NaLiAl2O4 in Pc, magnesium atom occupying a lithium lattice site, 1 out of 4 / PBE / energy of substitution 1.65 eV
B1 NbC, tin atom occupying a niobium lattice site, 1 out of 16 / PET-OMAD-S (machine-learned potential) / energy of substitution 4.94 eV
GeSi3 in R3, bismuth atom occupying a germanium lattice site (site 2 of 3), 1 out of 6 / PET-OMAD-S (machine-learned potential) / energy of substitution 1.33 eV
YTaC2 in R-3m, boron atom occupying a carbon lattice site, 1 out of 14 / PBE / energy of substitution 0.99 eV